DFT results

| formula | case | functional | remark | stable charge with the Fermi level at the VBM of 4H-SiC [e] | stable charge with the Fermi level at the CBM of 4H-SiC [e] |
|---|---|---|---|---|---|
| O vacancy with added 2 H near the interface of nitrided SiO2 on the polar faces of 4H-SiC | 0.9 Å into the amorphous SiO2 from interface 1, the Si face, (0001), of 4H-SiC against nitrided SiO2 | HISS | one site in one model; shallow levels aren't counted | 2 | 0.00 |